{"compound": "cubic ScPtSb(110) grown on TiO₂(110) [P4₂/mnm]", "method": "r²SCAN+rVV10", "work per unit area to separate the interface into two free surfaces [J/m²]": 1.60, "shortest film–substrate distance [Å]": 1.96, "interface dipole [eV]": -0.792}
{"compound": "Ni(001) on CdF2(111) (fluorite structure)", "method": "r²SCAN+rVV10", "remark": "this method failed a lab check: a work of adhesion's change between two substrates", "reversible work per unit area to separate the interface into two free surfaces [J/m²]": 1.05, "W_adh (upper limit 2 × metal surface energy) [J/m²]": 1.05, "contact angle θ [degrees]": 130}
{"compound": "trigonal ZrTe₂(0001) grown on hexagonal K₃As(101̄0)", "method": "r²SCAN+rVV10", "remark": "this method failed a lab check: work of separation", "work per unit area to separate the interface into two free surfaces [J/m²]": 0.549}
{"compound": "tetragonal Sr₂TiO₄(110) grown on hexagonal CuI(112̄0)", "method": "r²SCAN+rVV10", "work per unit area to separate the interface into two free surfaces [J/m²]": 0.640, "shortest film–substrate distance [Å]": 1.89, "interface dipole [eV]": -0.772}
{"compound": "face-centered cubic Ag(100) grown on tetragonal Sr₂TiO₄(001), fit 2", "method": "r²SCAN+rVV10", "remark": "this method failed a lab check: work of separation", "work per unit area to separate the interface into two free surfaces [J/m²]": 0.838}
{"compound": "cubic Pd₁₃Te₃(100) grown on cubic TiN(100)", "method": "r²SCAN+rVV10", "work per unit area to separate the interface into two free surfaces [J/m²]": 2.04, "shortest film–substrate distance [Å]": 2.06, "contact potential difference Φ(Pd₁₃Te₃) − Φ(TiN) [eV]": 1.92}
{"compound": "tetragonal InBi(001) grown on hexagonal Ru(0001)", "method": "r²SCAN+rVV10", "work per unit area to separate the interface into two free surfaces [J/m²]": 2.36, "shortest film–substrate distance [Å]": 2.58, "contact potential difference Φ(InBi) − Φ(Ru) [eV]": -0.693}
{"compound": "cubic TiC(100) grown on cubic VN(100)", "method": "r²SCAN+rVV10", "work per unit area to separate the interface into two free surfaces [J/m²]": 1.33, "shortest film–substrate distance [Å]": 1.92, "contact potential difference Φ(TiC) − Φ(VN) [eV]": 0.867}
{"compound": "trigonal PtSe₂(0001) grown on tetragonal NbP(103)", "method": "r²SCAN+rVV10", "work per unit area to separate the interface into two free surfaces [J/m²]": 0.655, "shortest film–substrate distance [Å]": 2.71, "contact potential difference Φ(PtSe₂) − Φ(NbP) [eV]": 0.0107}
{"compound": "bcc Nb(111) grown on hexagonal NbSe₂(0001)", "method": "r²SCAN+rVV10", "work per unit area to separate the interface into two free surfaces [J/m²]": 2.37, "shortest film–substrate distance [Å]": 2.53, "contact potential difference Φ(Nb) − Φ(NbSe₂) [eV]": -1.93}
{"compound": "fcc Pt(111) grown on cubic LaRu₂(111)", "method": "r²SCAN+rVV10", "work per unit area to separate the interface into two free surfaces [J/m²]": 3.64, "shortest film–substrate distance [Å]": 2.66, "contact potential difference Φ(Pt) − Φ(LaRu₂) [eV]": 2.90}
{"compound": "hexagonal YCu₅(0001) grown on cubic CdS(111)B, fit 2", "method": "r²SCAN+rVV10", "remark": "this method failed a lab check: work of separation", "work per unit area to separate the interface into two free surfaces [J/m²]": 2.21}
{"compound": "Fm-3m Al(110) on I4/mcm V5Si3(110)", "method": "r²SCAN+rVV10", "work per unit area to separate the interface into two free surfaces [J/m²]": 3.21, "shortest film–substrate distance [Å]": 2.45, "contact potential difference Φ(Al) − Φ(V₅Si₃) [eV]": 0.113}
{"compound": "Ru(0001)/rock salt-type CaO(110) interface", "method": "r²SCAN+rVV10", "remark": "this method failed a lab check: a work of adhesion's change between two substrates", "reversible work per unit area to separate the interface into two free surfaces [J/m²]": 1.71, "W_adh (upper limit 2 × metal surface energy) [J/m²]": 1.71, "contact angle θ [degrees]": 118}
{"compound": "fcc Au(110) grown on tetragonal BaTe₂(112)", "method": "r²SCAN+rVV10", "remark": "this method failed a lab check: work of separation", "work per unit area to separate the interface into two free surfaces [J/m²]": 1.24}
{"compound": "orthorhombic Co₂Si(101) grown on cubic YSb(100)", "method": "r²SCAN+rVV10", "work per unit area to separate the interface into two free surfaces [J/m²]": 2.37, "shortest film–substrate distance [Å]": 2.50, "contact potential difference Φ(Co₂Si) − Φ(YSb) [eV]": 0.773}
{"compound": "I-42d CuGaS2(101) on P21/m TiS3(10-1)", "method": "r²SCAN+rVV10", "work per unit area to separate the interface into two free surfaces [J/m²]": 0.415, "shortest film–substrate distance [Å]": 2.23, "interface dipole [eV]": 0.266}
{"compound": "rhombohedral Ca₂PI(101̄1) grown on tetragonal Ga₂AsP(100) [zincblende (110)]", "method": "r²SCAN+rVV10", "work per unit area to separate the interface into two free surfaces [J/m²]": 0.508, "shortest film–substrate distance [Å]": 2.32, "interface dipole [eV]": -1.22}
{"compound": "cubic NbC(100) grown on cubic TaC(100)", "method": "r²SCAN+rVV10", "work per unit area to separate the interface into two free surfaces [J/m²]": 3.77, "shortest film–substrate distance [Å]": 2.23, "contact potential difference Φ(NbC) − Φ(TaC) [eV]": 0.0890}
{"compound": "tetragonal LaOCl(001) grown on cubic ZnS(110)", "method": "r²SCAN+rVV10", "work per unit area to separate the interface into two free surfaces [J/m²]": 0.185, "shortest film–substrate distance [Å]": 3.02, "interface dipole [eV]": -0.0783}
{"compound": "Pmmn TaNi3(010) on P213 PdGa(100), fit 2", "method": "r²SCAN+rVV10", "work per unit area to separate the interface into two free surfaces [J/m²]": 3.43, "shortest film–substrate distance [Å]": 2.27, "contact potential difference Φ(TaNi₃) − Φ(PdGa) [eV]": 0.170}
{"compound": "hexagonal NbN(101̄0) grown on cubic IrP₃(100)", "method": "r²SCAN+rVV10", "remark": "this method failed a lab check: work of separation", "work per unit area to separate the interface into two free surfaces [J/m²]": 1.25}
{"compound": "α-Ta(110) grown on tetragonal AgInS₂(101)", "method": "r²SCAN+rVV10", "remark": "this method failed a lab check: work of separation", "work per unit area to separate the interface into two free surfaces [J/m²]": 3.05}
{"compound": "Fm-3m Pt(111) on Fm-3m Ag(111)", "method": "r²SCAN+rVV10", "work per unit area to separate the interface into two free surfaces [J/m²]": 3.06, "shortest film–substrate distance [Å]": 2.65, "contact potential difference Φ(Pt) − Φ(Ag) [eV]": 1.35}
{"compound": "cubic ScSe(100) grown on orthorhombic Sb₂Se₃(100), fit 2", "method": "r²SCAN+rVV10", "remark": "this method failed a lab check: work of separation", "work per unit area to separate the interface into two free surfaces [J/m²]": 0.529}
{"compound": "wurtzite-stannite Cu₂ZnSiS₄(010) grown on hexagonal GaS(0001)", "method": "r²SCAN+rVV10", "work per unit area to separate the interface into two free surfaces [J/m²]": 0.272, "shortest film–substrate distance [Å]": 2.45, "interface dipole [eV]": 0.664}
{"compound": "cubic CaTe(100) grown on orthorhombic Cd₂GeAs₄(001)", "method": "r²SCAN+rVV10", "work per unit area to separate the interface into two free surfaces [J/m²]": 0.366, "shortest film–substrate distance [Å]": 3.01, "interface dipole [eV]": -0.725}
{"compound": "tetragonal LaOCl(001) grown on cubic CsAu(110)", "method": "r²SCAN+rVV10", "work per unit area to separate the interface into two free surfaces [J/m²]": 0.292, "shortest film–substrate distance [Å]": 3.29, "interface dipole [eV]": 0.820}
{"compound": "orthorhombic YF₃(101) grown on rhombohedral BaTiF₆(101̄0)", "method": "r²SCAN+rVV10", "work per unit area to separate the interface into two free surfaces [J/m²]": 0.403, "shortest film–substrate distance [Å]": 2.44, "interface dipole [eV]": 0.600}
{"compound": "hexagonal Sr(0001) grown on hexagonal BaAg₅(101̄0)", "method": "r²SCAN+rVV10", "work per unit area to separate the interface into two free surfaces [J/m²]": 1.64, "shortest film–substrate distance [Å]": 3.14, "contact potential difference Φ(Sr) − Φ(BaAg₅) [eV]": -1.26}
{"compound": "NiAl(110)/N-terminated TaN(0001) (tungsten carbide type) interface", "method": "r²SCAN+rVV10", "reversible work per unit area to separate the interface into two free surfaces [J/m²]": 3.74, "W_adh (upper limit 2 × metal surface energy) [J/m²]": 3.74, "contact angle θ [degrees]": 29.5, "interfacial distance [Å]": 1.49}
{"compound": "zinc-blende ZnTe(110) grown on rock-salt MgO(100), fit 2", "method": "r²SCAN+rVV10", "work per unit area to separate the interface into two free surfaces [J/m²]": 0.236, "shortest film–substrate distance [Å]": 3.39, "interface dipole [eV]": 0.221}